| compound | case | theory | remark | QTAIM charge of O in the presence of the core hole, including the hole's charge [e] | screening electrons gained by the adsorbate with the core hole (Bader count, which overstates charge transfer) |
|---|---|---|---|---|---|
| fluorinated m-HfO2(-111) at a coverage of 18.3 F atoms nm⁻² | O atom (bonded to C, and to Hf of the surface) of intact adsorbed dicobalt hexacarbonyl tert-butylacetylene, 0.76 nm⁻² coverage | r²SCAN on r²SCAN+rVV10 geometries | the surface is metastable, as it has a lower form; a bond of the surface opens; less sure, as electrons probably drifted into a level that the hole pulls down | -0.76 | 0.08 |